Calculated properties

With r²SCAN+rVV10, we obtain for YMoB4 (Pbam) a rigidity modulus of 202 GPa and a modulus of elasticity of 466 GPa. With HSE06, we obtain for CuGeAsS (R3m) a magnetic moment per atom of 0.00 μ_B/atom. Calculations on AcCd2Al2 (I4/mmm) with the RPA on the volume (on r²SCAN's orbitals) yield an equilibrium volume V_0 within the random phase approximation (RPA) of 24.01 Å³/atom. With HSE06, we obtain for DyInI3Br (P2_1/c) (remark: 4f levels left out) a calculated smallest direct gap of 3.16 eV and a calculated band gap with SOC of 2.94 eV.